When a vacancy of O next to interstitial H in HfSiO4 (I41/amd) (charge -2, spin 1/2, about C1 symmetry, nucleus: Hf with 1 H at 2.02 Å and 7 O at 2.09 to 2.33 Å, 3.13 Å from the atom with the most spin) is calculated with r²SCAN on HSE06 geometries, the spin density integrated over the atom's Voronoi cell is 0.179 electrons.
When a Si atom (bonded to 1 O at 1.88 Å and 3 Si at 2.33 to 2.37 Å; 2.5 Å from the defect's centre; 0.7 Å into the Si0.75Ge0.25 from the interface) at interstitial H (charge +1; 1.3 Å into the amorphous SiO2 from the interface) in a stack of SiO2-capped Si0.75Ge0.25(110) pseudomorphically strained to silicon is calculated with PBEsol ΔSCF on HSE06 geometries (remark: atoms' shifts narrowly missed their lab check; one small model of the interface; the frozen core made Si's shifts 12% too large in test molecules), the Si 2p core-level shift relative to the mean binding energy inside defect-free Si0.75Ge0.25 is 1.24 eV, the initial-state term of the Si 2p XPS chemical shift, measured from the mean peak position within the Si0.75Ge0.25 layer of the defect-free model is 1.20 eV and the screening contribution to the Si 2p core-level shift, referenced to the average inside the Si0.75Ge0.25 without the defect is 0.04 eV.